DFT results

With TASK on r2SCAN geometries, we obtain for 4H-SiC (space group P6₃mc) in which Mn replaces 6.25% of the Si atoms (3.0×10²¹ cm⁻³) (periodic array of neutral dopants, site beside 4 C (quasi-cubic), at the undoped r2SCAN lattice, site symmetry 3m, no spin-orbit coupling) (remark: not checked against measurements; another form is close in energy, and other methods may prefer it) a magnetic moment per dopant of 3 μB, a magnetic moment on Mn of 3.30 μB and a magnetic moment on Mn's neighbors of -0.50 μB.
With TASK on r2SCAN geometries, we obtain for bulk AlSb (F-43m) in which 1.56% of the antimony sites are occupied by oxygen (impurity density 2.7×10²⁰ cm⁻³) (periodic array of neutral dopants, at the undoped r2SCAN+rVV10 lattice, site symmetry 3m, no spin-orbit coupling) (remark: not checked against measurements) a magnetic moment per dopant of 1 μB, a magnetic moment on O of 0.03 μB and a magnetic moment on O's neighbors of 0.21 μB.
Calculations on 2H-MoSe2:Br (P63/mmc, [Br] = 6.7×10²⁰ cm⁻³, 2.08% of Se sites) (bulk layered crystal, periodic array of neutral dopants, at the undoped r2SCAN+rVV10 lattice, no spin-orbit coupling) with TASK on r2SCAN+rVV10 geometries (remark: not checked against measurements; its carriers are neither clearly free nor bound) yield a magnetic moment per dopant of 0.96 μB, a magnetic moment on Br of 0.03 μB and a magnetic moment on Br's neighbors of 0.96 μB.
With LAK on r2SCAN geometries, we obtain for bulk AlP (F-43m) in which 3.12% of the aluminum sites are occupied by germanium (impurity density 7.6×10²⁰ cm⁻³) (periodic array of neutral dopants, at the undoped r2SCAN lattice, no spin-orbit coupling) (remark: not checked against measurements; dopant states pin the Fermi level, so the carrier count is an estimate) a magnetic moment per dopant of 0.66 μB, a magnetic moment on Ge of 0.12 μB and a magnetic moment on Ge's neighbors of 0.14 μB.
With LAK on r2SCAN geometries, we obtain for Pb-doped GaN (P63mc, 1.39% of Ga sites substituted, 6.1×10²⁰ cm⁻³) (periodic array of neutral dopants, at the undoped r2SCAN lattice, no spin-orbit coupling) (remark: not checked against measurements) a magnetic moment per dopant of 1 μB, a magnetic moment on Pb of 0.22 μB and a magnetic moment on Pb's neighbors of 0.62 μB.
Calculations on cubic BN (F-43m) with Cd on 1.56% of the B sites (1.3×10²¹ cm⁻³) (periodic array of neutral dopants, at the undoped r2SCAN lattice, no spin-orbit coupling) with TASK on r2SCAN geometries (remark: not checked against measurements) yield a magnetic moment per dopant of 1 μB, a magnetic moment on Cd of 0.14 μB and a magnetic moment on Cd's neighbors of 0.47 μB.